- ordered Zr0.75Ti0.25Te3 (Cm): r2SCAN+D3(BJ) formation energy per atom -0.77 eV/atom
- RuOs2P12 (P-1): DFT (PBEsol) formation energy per atom -0.47 eV/atom
- Ti8C3N2 (C2/m): DFT-LDA (remark: doubtful: it includes the strain energy of another functional's geometry) formation energy per atom -1.25 eV/atom
- SrCa2Ni9 (R-3m): SOGGA11 (remark: doubtful: it includes the strain energy of another functional's geometry) formation energy per atom -0.03 eV/atom
- GaNiZr4 (P4/mcc): r2SCAN-L (remark: doubtful: it includes the strain energy of another functional's geometry) formation energy per atom -0.38 eV/atom
- SnCaGe3O9 (C2): DFT (PBEsol) formation energy per atom -1.98 eV/atom
- WSrO3 (Imma): r2SCAN meta-GGA (remark: doubtful) formation energy per atom -2.58 eV/atom
- Ru5TaTi4 (P4/mmm): vdW-DF-cx (remark: doubtful: it includes the strain energy of another functional's geometry) formation energy per atom -0.66 eV/atom